Task: estimate the r²SCAN result for Ag2PuO4 (P2/m).
Answer: E_form -1.56 eV atom⁻¹

Q: What does r2SCAN+rVV10 give for monoclinic Ac2TbTl3Te6 (C2/m, No. 12)?
A: The E_form is -1.29 eV atom⁻¹.